orthorhombic Zr<sub>3</sub>Co<sub>4</sub>Ge<sub>4</sub> in Immm by SOGGA (remark: doubtful: it includes the strain energy of another functional's geometry) → formation energy -0.75 eV per atom